Relaxed structures from a DFT study of SiCl4 adsorbed on Co/Si-terminated CoSi(100) precovered with 20.5 Co per nm²

They can include metastable forms and reference structures, such as a clean host or a free molecule. Learned potentials proposed many of the starting structures, and made any amorphous part.

A slab (Cl4Co72Si49, net moment 40.6 μB), relaxed in rev-vdW-DF2 with the first 48 atoms held:
125
Lattice="12.4992 0 0 -3.1248 9.3744 0 0 0 27.5" pbc="T T F"
Co 0 2.219 6
Co 6.25 2.219 6
Co 3.125 5.344 6
Co 9.374 5.344 6
Co 0 8.469 6
Co 6.25 8.469 6
Si 0.983 0 6.055
Si 7.232 0 6.055
Si 4.107 3.125 6.055
Si 10.357 3.125 6.055
Si 0.983 6.25 6.055
Si 7.232 6.25 6.055
Si 4.687 0.58 6.874
Si 10.937 0.58 6.874
Co 2.468 1.562 6.929
Co 8.718 1.562 6.929
Si 1.562 3.704 6.874
Si 7.812 3.704 6.874
Co -0.657 4.687 6.929
Co 5.593 4.687 6.929
Si -1.562 6.829 6.874
Si 4.687 6.829 6.874
Co 2.468 7.812 6.929
Co 8.718 7.812 6.929
Co 4.687 2.468 8.21
Co 10.937 2.468 8.21
Co 1.562 5.593 8.21
Co 7.812 5.593 8.21
Co -1.562 8.718 8.21
Co 4.687 8.718 8.21
Si 0.58 1.562 8.264
Si 6.829 1.562 8.264
Si 3.704 4.687 8.264
Si 9.954 4.687 8.264
Si 0.58 7.812 8.264
Si 6.829 7.812 8.264
Co 5.344 0 9.138
Co 11.594 0 9.138
Si 3.125 0.983 9.084
Si 9.374 0.983 9.084
Co 2.219 3.125 9.138
Co 8.469 3.125 9.138
Si 0 4.107 9.084
Si 6.25 4.107 9.084
Co -0.906 6.25 9.138
Co 5.344 6.25 9.138
Si 3.125 7.232 9.084
Si 9.374 7.232 9.084
Co 0.003 2.216 10.423
Co 6.253 2.216 10.423
Co 3.13 5.341 10.424
Co 9.376 5.34 10.424
Co 0.003 8.465 10.423
Co 6.253 8.461 10.425
Si 0.989 0 10.472
Si 4.116 3.128 10.474
Si 10.363 3.124 10.473
Si 0.99 6.25 10.473
Si 7.238 6.246 10.477
Si 4.115 9.37 10.471
Si 4.676 0.573 11.293
Si 10.927 0.572 11.296
Co 2.478 1.56 11.343
Co 8.731 1.554 11.342
Si 1.55 3.7 11.295
Si 7.799 3.697 11.298
Co -0.647 4.684 11.344
Si -1.573 6.824 11.295
Si 4.68 6.819 11.307
Co 2.482 7.805 11.348
Co 8.727 7.805 11.346
Co 5.604 4.684 11.361
Co 4.712 2.465 12.606
Co 10.959 2.465 12.607
Co 1.585 5.591 12.609
Co 7.83 5.583 12.615
Co -1.542 8.717 12.606
Co 4.712 8.716 12.608
Si 0.603 1.516 12.706
Si 6.855 1.515 12.692
Si 3.729 4.642 12.709
Si 9.979 4.639 12.705
Si 0.604 7.765 12.703
Si 6.853 7.755 12.706
Co 5.287 0.009 13.496
Co 11.54 0.003 13.501
Co 2.159 3.135 13.501
Co 8.421 3.122 13.496
Co -0.959 6.257 13.5
Co 5.287 6.254 13.534
Si 3.151 1.028 13.555
Si 9.407 1.017 13.561
Si 0.025 4.15 13.563
Si 6.271 4.157 13.61
Si 3.16 7.275 13.57
Si 9.406 7.276 13.559
Co 0.075 2.231 14.815
Co 6.34 2.208 14.798
Co 3.2 5.356 14.813
Co 9.457 5.365 14.809
Co 0.065 8.489 14.803
Co 6.323 8.464 14.808
Co 4.077 3.071 14.96
Co 10.309 3.059 14.996
Co 0.936 6.188 14.989
Co 7.185 6.172 15.007
Co -2.194 9.317 15
Co 4.064 9.312 14.975
Co 2.363 1.634 15.62
Co 8.615 1.599 15.632
Co -0.772 4.745 15.631
Co 2.325 7.895 15.614
Co 8.609 7.856 15.627
Co 4.689 0.793 15.693
Co 10.946 0.771 15.698
Co 1.567 3.912 15.697
Co 7.86 3.887 15.681
Co 5.485 4.733 15.721
Co -1.546 7.032 15.709
Co 4.665 7.056 15.741
Cl 5.483 4.172 18.137
Cl 4.574 7.388 18.199
Cl 2.292 4.994 18.782
Si 4.227 5.535 19.049
Cl 4.686 5.633 21.026

A slab (Cl4Co72Si49, net moment 40.5 μB), relaxed in rev-vdW-DF2 with the first 48 atoms held:
125
Lattice="12.4992 0 0 -3.1248 9.3744 0 0 0 27.5" pbc="T T F"
Co 0 2.219 6
Co 6.25 2.219 6
Co 3.125 5.344 6
Co 9.374 5.344 6
Co 0 8.469 6
Co 6.25 8.469 6
Si 0.983 0 6.055
Si 7.232 0 6.055
Si 4.107 3.125 6.055
Si 10.357 3.125 6.055
Si 0.983 6.25 6.055
Si 7.232 6.25 6.055
Si 4.687 0.58 6.874
Si 10.937 0.58 6.874
Co 2.468 1.562 6.929
Co 8.718 1.562 6.929
Si 1.562 3.704 6.874
Si 7.812 3.704 6.874
Co -0.657 4.687 6.929
Co 5.593 4.687 6.929
Si -1.562 6.829 6.874
Si 4.687 6.829 6.874
Co 2.468 7.812 6.929
Co 8.718 7.812 6.929
Co 4.687 2.468 8.21
Co 10.937 2.468 8.21
Co 1.562 5.593 8.21
Co 7.812 5.593 8.21
Co -1.562 8.718 8.21
Co 4.687 8.718 8.21
Si 0.58 1.562 8.264
Si 6.829 1.562 8.264
Si 3.704 4.687 8.264
Si 9.954 4.687 8.264
Si 0.58 7.812 8.264
Si 6.829 7.812 8.264
Co 5.344 0 9.138
Co 11.594 0 9.138
Si 3.125 0.983 9.084
Si 9.374 0.983 9.084
Co 2.219 3.125 9.138
Co 8.469 3.125 9.138
Si 0 4.107 9.084
Si 6.25 4.107 9.084
Co -0.906 6.25 9.138
Co 5.344 6.25 9.138
Si 3.125 7.232 9.084
Si 9.374 7.232 9.084
Co 0.003 2.215 10.423
Co 6.253 2.212 10.425
Co 3.127 5.341 10.423
Co 9.378 5.34 10.424
Co 0.005 8.467 10.425
Co 6.252 8.465 10.424
Si 0.99 0 10.474
Si 4.115 3.121 10.471
Si 10.364 3.125 10.472
Si 7.239 6.249 10.473
Si 0.99 6.253 10.475
Si 4.113 9.371 10.476
Si 4.678 0.57 11.307
Si 10.927 0.574 11.295
Co 2.481 1.556 11.348
Co 8.728 1.556 11.346
Si 1.55 3.699 11.293
Si 7.802 3.697 11.295
Co -0.647 4.685 11.344
Co 5.606 4.679 11.342
Si -1.574 6.825 11.295
Si 4.674 6.822 11.297
Co 8.728 7.808 11.344
Co 2.478 7.809 11.361
Co 4.711 2.467 12.608
Co 10.957 2.467 12.606
Co 1.585 5.591 12.608
Co 7.834 5.59 12.607
Co -1.54 8.716 12.609
Co 4.706 8.708 12.612
Si 0.605 1.515 12.704
Si 6.852 1.505 12.702
Si 3.728 4.64 12.691
Si 9.978 4.639 12.706
Si 0.603 7.769 12.713
Si 6.855 7.763 12.703
Co 5.285 0.007 13.535
Co 11.542 0.007 13.501
Co 2.16 3.134 13.495
Co 8.415 3.127 13.501
Co 5.295 6.247 13.495
Co -0.964 6.258 13.501
Si 3.159 1.026 13.572
Si 9.408 1.026 13.559
Si 6.282 4.142 13.559
Si 0.025 4.152 13.558
Si 3.146 7.282 13.605
Si 9.4 7.275 13.565
Co 0.066 2.238 14.804
Co 6.321 2.213 14.802
Co 3.212 5.335 14.795
Co 9.449 5.355 14.813
Co 0.081 8.487 14.822
Co 6.334 8.488 14.807
Co 4.06 3.065 14.972
Co 10.307 3.069 15.001
Co 0.95 6.198 14.969
Co 7.184 6.186 14.995
Co -2.188 9.313 14.995
Co 4.067 9.301 14.994
Co 2.328 1.643 15.62
Co 8.608 1.611 15.626
Co 5.49 4.723 15.629
Co -0.765 4.762 15.623
Co 8.601 7.871 15.635
Co 10.953 0.784 15.708
Co 1.565 3.917 15.693
Co 7.819 3.897 15.696
Co -1.56 7.041 15.696
Co 4.737 7.01 15.678
Co 2.37 7.865 15.71
Co 4.675 0.809 15.751
Cl 2.316 7.337 18.128
Cl 4.587 1.196 18.178
Cl 7.743 0.29 18.891
Si 2.671 9.144 19.069
Cl 2.139 8.971 21.023

A slab (Cl4Co72Si49, net moment 40.5 μB), relaxed in rev-vdW-DF2 with the first 48 atoms held:
125
Lattice="12.4992 0 0 -3.1248 9.3744 0 0 0 27.5" pbc="T T F"
Co 0 2.219 6
Co 6.25 2.219 6
Co 3.125 5.344 6
Co 9.374 5.344 6
Co 0 8.469 6
Co 6.25 8.469 6
Si 0.983 0 6.055
Si 7.232 0 6.055
Si 4.107 3.125 6.055
Si 10.357 3.125 6.055
Si 0.983 6.25 6.055
Si 7.232 6.25 6.055
Si 4.687 0.58 6.874
Si 10.937 0.58 6.874
Co 2.468 1.562 6.929
Co 8.718 1.562 6.929
Si 1.562 3.704 6.874
Si 7.812 3.704 6.874
Co -0.657 4.687 6.929
Co 5.593 4.687 6.929
Si -1.562 6.829 6.874
Si 4.687 6.829 6.874
Co 2.468 7.812 6.929
Co 8.718 7.812 6.929
Co 4.687 2.468 8.21
Co 10.937 2.468 8.21
Co 1.562 5.593 8.21
Co 7.812 5.593 8.21
Co -1.562 8.718 8.21
Co 4.687 8.718 8.21
Si 0.58 1.562 8.264
Si 6.829 1.562 8.264
Si 3.704 4.687 8.264
Si 9.954 4.687 8.264
Si 0.58 7.812 8.264
Si 6.829 7.812 8.264
Co 5.344 0 9.138
Co 11.594 0 9.138
Si 3.125 0.983 9.084
Si 9.374 0.983 9.084
Co 2.219 3.125 9.138
Co 8.469 3.125 9.138
Si 0 4.107 9.084
Si 6.25 4.107 9.084
Co -0.906 6.25 9.138
Co 5.344 6.25 9.138
Si 3.125 7.232 9.084
Si 9.374 7.232 9.084
Co 0.003 2.215 10.423
Co 6.253 2.214 10.423
Co 3.128 5.341 10.423
Co 9.376 5.34 10.425
Co 0.005 8.467 10.424
Co 6.254 8.462 10.424
Si 0.99 -0.001 10.473
Si 4.116 3.126 10.472
Si 10.363 3.125 10.473
Si 7.238 6.245 10.478
Si 0.989 6.252 10.474
Si 4.115 9.37 10.47
Si 4.678 0.573 11.301
Si 10.928 0.572 11.295
Co 2.481 1.558 11.347
Co 8.732 1.554 11.341
Si 1.549 3.701 11.294
Si 7.799 3.697 11.299
Co -0.648 4.684 11.345
Si -1.573 6.824 11.295
Si 4.678 6.819 11.3
Co 8.729 7.805 11.346
Co 5.606 4.68 11.356
Co 2.476 7.811 11.351
Co 4.715 2.469 12.607
Co 10.957 2.465 12.608
Co 1.581 5.594 12.607
Co 7.829 5.583 12.616
Co -1.537 8.716 12.608
Co 4.712 8.712 12.604
Si 0.605 1.515 12.702
Si 6.856 1.506 12.688
Si 3.725 4.643 12.701
Si 9.976 4.639 12.708
Si 0.607 7.769 12.717
Si 6.855 7.758 12.705
Co 5.289 0.018 13.523
Co 11.543 0.005 13.502
Co 2.156 3.138 13.495
Co 8.418 3.118 13.496
Co 5.294 6.246 13.512
Co -0.961 6.255 13.5
Si 3.16 1.027 13.56
Si 9.407 1.016 13.556
Si 0.024 4.151 13.565
Si 6.274 4.154 13.614
Si 3.154 7.279 13.564
Si 9.405 7.275 13.559
Co 0.073 2.226 14.807
Co 6.334 2.193 14.785
Co 3.195 5.359 14.808
Co 9.451 5.367 14.814
Co 0.087 8.496 14.825
Co 6.335 8.473 14.811
Co 4.082 3.074 14.941
Co 10.306 3.063 14.997
Co 0.929 6.191 14.99
Co 7.174 6.175 15.016
Co -2.185 9.309 14.998
Co 4.074 9.294 14.986
Co 2.351 1.647 15.597
Co 8.617 1.594 15.626
Co -0.775 4.744 15.635
Co 2.366 7.849 15.633
Co 8.61 7.857 15.628
Co 10.952 0.775 15.704
Co 1.561 3.921 15.695
Co 7.845 3.885 15.672
Co 5.461 4.747 15.727
Co -1.543 7.033 15.705
Co 4.69 7.038 15.704
Co 4.698 0.792 15.755
Cl 4.95 1.033 18.157
Cl 5.605 4.361 18.173
Cl 2.485 3.25 18.811
Si 4.465 2.855 19.031
Cl 4.958 2.745 21.002

A slab (Cl4Co72Si49, net moment 40.6 μB), relaxed in rev-vdW-DF2 with the first 48 atoms held:
125
Lattice="12.4992 0 0 -3.1248 9.3744 0 0 0 27.5" pbc="T T F"
Co 0 2.219 6
Co 6.25 2.219 6
Co 3.125 5.344 6
Co 9.374 5.344 6
Co 0 8.469 6
Co 6.25 8.469 6
Si 0.983 0 6.055
Si 7.232 0 6.055
Si 4.107 3.125 6.055
Si 10.357 3.125 6.055
Si 0.983 6.25 6.055
Si 7.232 6.25 6.055
Si 4.687 0.58 6.874
Si 10.937 0.58 6.874
Co 2.468 1.562 6.929
Co 8.718 1.562 6.929
Si 1.562 3.704 6.874
Si 7.812 3.704 6.874
Co -0.657 4.687 6.929
Co 5.593 4.687 6.929
Si -1.562 6.829 6.874
Si 4.687 6.829 6.874
Co 2.468 7.812 6.929
Co 8.718 7.812 6.929
Co 4.687 2.468 8.21
Co 10.937 2.468 8.21
Co 1.562 5.593 8.21
Co 7.812 5.593 8.21
Co -1.562 8.718 8.21
Co 4.687 8.718 8.21
Si 0.58 1.562 8.264
Si 6.829 1.562 8.264
Si 3.704 4.687 8.264
Si 9.954 4.687 8.264
Si 0.58 7.812 8.264
Si 6.829 7.812 8.264
Co 5.344 0 9.138
Co 11.594 0 9.138
Si 3.125 0.983 9.084
Si 9.374 0.983 9.084
Co 2.219 3.125 9.138
Co 8.469 3.125 9.138
Si 0 4.107 9.084
Si 6.25 4.107 9.084
Co -0.906 6.25 9.138
Co 5.344 6.25 9.138
Si 3.125 7.232 9.084
Si 9.374 7.232 9.084
Co 0.005 2.216 10.424
Co 6.252 2.215 10.424
Co 3.128 5.337 10.425
Co 9.377 5.34 10.423
Co 0.003 8.466 10.423
Co 6.252 8.465 10.423
Si 0.991 0.003 10.474
Si 7.238 0 10.473
Si 4.113 3.121 10.477
Si 10.364 3.125 10.473
Si 0.99 6.245 10.471
Si 7.238 6.25 10.472
Si 4.674 0.573 11.298
Si 10.925 0.576 11.295
Co 8.727 1.559 11.344
Si 1.555 3.695 11.307
Si 7.801 3.699 11.294
Co -0.643 4.681 11.348
Co 5.603 4.68 11.346
Si -1.574 6.823 11.293
Si 4.677 6.821 11.296
Co 2.482 7.804 11.342
Co 8.727 7.809 11.343
Co 2.479 1.559 11.361
Co 4.705 2.458 12.615
Co 10.959 2.466 12.609
Co 1.588 5.591 12.608
Co 7.832 5.593 12.607
Co -1.538 8.715 12.606
Co 4.709 8.714 12.607
Si 0.604 1.517 12.708
Si 6.854 1.514 12.705
Si 3.728 4.63 12.706
Si 9.979 4.641 12.703
Si 0.605 7.764 12.692
Si 6.852 7.765 12.706
Co 11.533 0.01 13.501
Co 2.162 3.129 13.534
Co 8.415 3.132 13.5
Co -0.963 6.259 13.496
Co 5.29 6.253 13.501
Co 2.171 9.372 13.497
Si 3.147 1.032 13.611
Si 9.399 1.025 13.563
Si 0.035 4.15 13.57
Si 6.281 4.151 13.559
Si 3.157 7.267 13.561
Si 9.4 7.277 13.555
Co 0.075 2.231 14.812
Co 6.332 2.24 14.809
Co 3.198 5.338 14.808
Co 9.439 5.364 14.803
Co 0.091 8.458 14.798
Co 6.325 8.48 14.815
Co 4.06 3.046 15.008
Co 10.31 3.063 14.988
Co 0.939 6.187 14.975
Co 7.18 6.192 15.001
Co -2.173 9.32 14.959
Co 4.059 9.309 14.997
Co 8.602 1.62 15.631
Co 5.484 4.731 15.627
Co -0.801 4.77 15.614
Co 2.365 7.849 15.633
Co 8.612 7.883 15.62
Co 4.735 0.762 15.681
Co 10.941 0.787 15.697
Co 2.359 1.608 15.721
Co 1.54 3.931 15.741
Co 7.828 3.907 15.709
Co -1.561 7.043 15.693
Co 4.696 7.02 15.698
Cl 2.348 1.044 18.138
Cl 1.42 4.254 18.202
Cl 11.645 1.845 18.765
Si 1.077 2.397 19.045
Cl 1.521 2.494 21.025

A slab (Cl4Co72Si49, net moment 40.5 μB), relaxed in rev-vdW-DF2 with the first 48 atoms held:
125
Lattice="12.4992 0 0 -3.1248 9.3744 0 0 0 27.5" pbc="T T F"
Co 0 2.219 6
Co 6.25 2.219 6
Co 3.125 5.344 6
Co 9.374 5.344 6
Co 0 8.469 6
Co 6.25 8.469 6
Si 0.983 0 6.055
Si 7.232 0 6.055
Si 4.107 3.125 6.055
Si 10.357 3.125 6.055
Si 0.983 6.25 6.055
Si 7.232 6.25 6.055
Si 4.687 0.58 6.874
Si 10.937 0.58 6.874
Co 2.468 1.562 6.929
Co 8.718 1.562 6.929
Si 1.562 3.704 6.874
Si 7.812 3.704 6.874
Co -0.657 4.687 6.929
Co 5.593 4.687 6.929
Si -1.562 6.829 6.874
Si 4.687 6.829 6.874
Co 2.468 7.812 6.929
Co 8.718 7.812 6.929
Co 4.687 2.468 8.21
Co 10.937 2.468 8.21
Co 1.562 5.593 8.21
Co 7.812 5.593 8.21
Co -1.562 8.718 8.21
Co 4.687 8.718 8.21
Si 0.58 1.562 8.264
Si 6.829 1.562 8.264
Si 3.704 4.687 8.264
Si 9.954 4.687 8.264
Si 0.58 7.812 8.264
Si 6.829 7.812 8.264
Co 5.344 0 9.138
Co 11.594 0 9.138
Si 3.125 0.983 9.084
Si 9.374 0.983 9.084
Co 2.219 3.125 9.138
Co 8.469 3.125 9.138
Si 0 4.107 9.084
Si 6.25 4.107 9.084
Co -0.906 6.25 9.138
Co 5.344 6.25 9.138
Si 3.125 7.232 9.084
Si 9.374 7.232 9.084
Co 0.005 2.217 10.425
Co 6.252 2.215 10.424
Co 3.128 5.337 10.425
Co 9.378 5.34 10.423
Co 0.002 8.466 10.423
Co 6.253 8.465 10.424
Si 0.99 0.004 10.475
Si 7.239 -0.001 10.473
Si 4.113 3.121 10.476
Si 10.365 3.125 10.474
Si 0.99 6.246 10.471
Si 7.239 6.25 10.472
Si 4.674 0.572 11.297
Si 10.925 0.576 11.295
Co 8.728 1.558 11.344
Si 1.554 3.695 11.307
Si 7.802 3.699 11.295
Co -0.643 4.681 11.348
Co 5.603 4.68 11.346
Si -1.574 6.824 11.293
Si 4.677 6.821 11.295
Co 2.481 7.804 11.342
Co 8.728 7.809 11.344
Co 2.478 1.56 11.361
Co 4.707 2.459 12.612
Co 10.959 2.466 12.609
Co 1.587 5.592 12.608
Co 7.833 5.592 12.606
Co -1.54 8.716 12.608
Co 4.709 8.714 12.607
Si 0.604 1.519 12.713
Si 6.855 1.514 12.703
Si 3.727 4.63 12.702
Si 9.979 4.64 12.704
Si 0.604 7.764 12.691
Si 6.853 7.764 12.706
Co 11.535 0.008 13.501
Co 2.16 3.132 13.535
Co 8.418 3.132 13.501
Co -0.965 6.258 13.495
Co 5.29 6.252 13.501
Co 2.17 9.372 13.495
Si 3.146 1.032 13.605
Si 9.4 1.026 13.565
Si 0.034 4.151 13.572
Si 6.283 4.15 13.559
Si 3.157 7.267 13.559
Si 9.399 7.277 13.558
Co 0.081 2.236 14.821
Co 6.334 2.239 14.807
Co 3.196 5.338 14.802
Co 9.441 5.362 14.804
Co 0.087 8.46 14.795
Co 6.324 8.48 14.813
Co 4.067 3.051 14.994
Co 10.311 3.063 14.995
Co 0.935 6.19 14.972
Co 7.182 6.194 15
Co -2.175 9.322 14.969
Co 4.059 9.31 14.995
Co 8.601 1.621 15.635
Co 5.483 4.735 15.626
Co -0.798 4.767 15.62
Co 2.365 7.848 15.628
Co 8.61 7.887 15.623
Co 4.737 0.76 15.678
Co 10.939 0.791 15.696
Co 2.37 1.615 15.71
Co 7.828 3.908 15.708
Co -1.56 7.041 15.693
Co 4.694 7.022 15.696
Co 1.55 3.933 15.751
Cl 2.315 1.083 18.127
Cl 1.457 4.314 18.177
Cl 4.615 3.414 18.896
Si 2.668 2.89 19.069
Cl 2.13 2.715 21.021
